Calculated properties

Zn$_2$CoGa$_3$O$_8$ [R-3m] | hybrid DFT (HSE06) | calculated band gap: 4.16 eV